First-principles data

| Crystal | System | Theory | Remark | Self-interstitial formation energy in Mo [eV] |
|---|---|---|---|---|
| Mo self-diffusion along the coincidence interface of Mo(110) with Ti(0001) | 15:14 coincidence cell, rotation angle 0.4°, Ti strained by 1.4% and -0.6% | r2SCAN | this method missed its lab check; an idealized interface; may depend on the cell's width; metastable, as the host can rebuild around the defect; the interface's composition is only metastable; not relaxed in its magnetic state | -0.82 |